Simulation summary

According to PBEsol on r²SCAN geometries, 1/2[1-10](111) slip in NiSi2 [Fm-3m, #225] (slip between atomic layers 1.52 Å apart, 2% in-plane biaxial compression) (remark: not checked against measurements) has an unstable SFE with out-of-plane relaxation only of 1039 mJ/m².